DFT results

Task: estimate the DFT (r2SCAN) result for a neutral Rh vacancy in FeRh4CuGa2 in P4/mmm (32-atom cell, from the pure elements).
Answer: defect formation energy 1.50 eV

Task: estimate the DFT (r2SCAN) result for a neutral vacant Ta site (site 2 of 4) in Ta4V2C3 in P3m1 (36 atoms per supercell, pure elements as reference).
Answer: defect formation energy 4.97 eV

Task: estimate the MACE-MPA-0+D3(BJ) (machine-learned potential) result for a neutral vacant Ca site in Ba2SrCaO4 in P2/m (32 atoms per supercell, pure elements as reference).
Answer: defect formation energy 6.39 eV

Q: What does DFT (PBEsol) give for neutral Zn on the Y site in Y2CoZn in Fm-3m (32 atoms per supercell, pure elements as reference) (remark: doubtful: the cells may be in different spin or electronic states, so their differences needn't come from the stated change)?
A: The defect formation energy is 1.12 eV.

Task: estimate the r2SCAN+SOC result for neutral Y on the Zn site in Y4AgZn in P4/mmm (24 atoms per supercell, pure elements as reference) (remark: doubtful: it includes the strain energy of another functional's geometry).
Answer: defect formation energy 1.92 eV

Q: What does PET-MAD-S 1.6 (machine-learned potential) give for a neutral vacant F site in KCuF3 in Pm-3m (40 atoms per supercell, pure elements as reference)?
A: The defect formation energy is 3.17 eV.

Q: What does DFT (r2SCAN) give for a neutral vacant Li site in tavorite LiCoSO4F (32 atoms per supercell, pure elements as reference)?
A: The defect formation energy is 4.10 eV.

Task: estimate the DFT (PBEsol) result for a neutral Co vacancy (8-fold site) in Co5Si3 in P63/mcm (32-atom cell, Co-rich).
Answer: defect formation energy 0.56 eV